WC run on orthorhombic Ag2SbAsSe2 (Pmn2_1) (remark: doubtful: it includes the strain energy of another functional's geometry) finished: energy of mixing from AgSbSe and AgAsSe in the Pnma structure = -3.942 meV/atom